{"formula": "InAuZr", "sg": "F4̄3m", "xc": "r²SCAN", "largest squared coupling factor of the thickness-shear mode [%]": 0.5, "maximum e31,f [C m⁻²]": 0.26, "highest thin-film figure of merit for energy harvesting (e31,f²/ε) [GPa]": 0.3}